We ran optPBE-vdW on TiPd2In [P63/mmc] and found that its N(E) within ~0.2 eV of E_F is 0.435 states/eV per atom.